DFT results

| Formula | Symmetry | Case | Functional | AMSET input high-frequency relative permittivity |
|---|---|---|---|---|
| Cd$_{2}$Te$_{3}$Zn | Cc | temperature: 900, bands: hse06, carriers: holes, doping: 19 | perturbation theory (r²SCAN) | 7.6 |
| Hg2Zn2Te3S | C2 | - | perturbation theory (r²SCAN) | 9.7 |
| Cu2SiTe3 | Cc | temperature: 600, bands: hse06, carriers: holes, doping: 19 | perturbation theory (r²SCAN) | 14.4 |
| AgBaFTe | P4/nmm | - | perturbation theory (r²SCAN) | 5.7 |
| O$_{3}$SnZr | R$\bar{3}$ | - | perturbation theory (r²SCAN+U) | 4.6 |
| Be$_{2}$CuGaSe$_{4}$ | I$\bar{4}$2m | - | perturbation theory (r²SCAN) | 7.0 |
| RaTa8O14 | Pbam | temperature: 600, bands: hse06, carriers: holes, doping: 19 | perturbation theory (r²SCAN) | 8.7 |
| InTe | P6$_{3}$/mmc | temperature: 600, bands: hse06, carriers: holes, doping: 19 | perturbation theory (r²SCAN) | 8.3 |
| Zn2OS | I-42d | - | perturbation theory (r²SCAN) | 5.2 |
| MgAl2GeN4 | Pmn21 | temperature: 300, bands: hse06, carriers: holes, doping: 19 | perturbation theory (r²SCAN) | 4.4 |
| olivine-type Mg$_{2}$S$_{4}$Si | - | - | perturbation theory (r²SCAN) | 4.6 |
| Cu$_{2}$HgS$_{3}$SeSi | Cm | - | perturbation theory (r²SCAN) | 8.9 |
| ordered ZnTe$_{0.5}$Se$_{0.5}$ | R3m | - | perturbation theory (r²SCAN) | 7.2 |
| ordered Mg$_{0.5}$Zn$_{0.5}$Se | P$\bar{4}$m2 | - | perturbation theory (r²SCAN) | 5.2 |
| Ba$_{3}$O$_{4}$Zn | R$\bar{3}$c | - | perturbation theory (r²SCAN) | 4.0 |
| LaS$_{6}$Y$_{3}$ | P2$_{1}$/m | - | perturbation theory (r²SCAN) | 6.2 |
| TlBr2 | Pnna | - | perturbation theory (r²SCAN) | 4.3 |
| ZnInPSe | R3m | - | perturbation theory (r²SCAN) | 8.0 |
| CdZn4Te5 | I-4 | temperature: 600, bands: hse06, carriers: electrons, doping: 19 | perturbation theory (r²SCAN) | 7.8 |
| MgZnTe2 | P-4m2 | - | perturbation theory (r²SCAN) | 6.3 |
| BaCuLaTe$_{3}$ | Pnma | - | perturbation theory (r²SCAN) | 7.8 |
| ordered GaSb$_{0.25}$As$_{0.75}$ | P$\bar{4}$3m | - | perturbation theory (r²SCAN) | 13.0 |
| CaGeSe$_{2}$ | Pm | - | perturbation theory (r²SCAN) | 10.8 |
| GaAl4Sb5 | I-4 | temperature: 900, bands: hse06, carriers: holes, doping: 19 | perturbation theory (r²SCAN) | 10.9 |